Calculated properties

[r2SCAN+U] monoclinic InV2O6 (No. 5): pressure derivative of the band gap = -8.6 meV/GPa, calculated volume deformation potential of the band gap a_V = 1.46 eV, calculated a_V (lowest direct gap) = 1.25 eV, volume dependence of the magnetic moment, ∂ln m/∂ln V = 0.26, bulk modulus = 170 GPa
[hybrid DFT (HSE06)] triclinic C30H28Co2N6O10 (No. 2): calculated energy gap = 3.66 eV
[hybrid DFT (HSE06)] SrCuHgF6 (C2): calculated lowest direct bandgap = 4.26 eV, calculated band gap with SOC = 4.24 eV
[DFT (r2SCAN)] cubic La4PtIn12 (No. 229): d_NN(Pt–In) = 2.74 angstrom, minimum In–In interatomic distance = 3.16 angstrom, d_NN(La–In) = 3.39 angstrom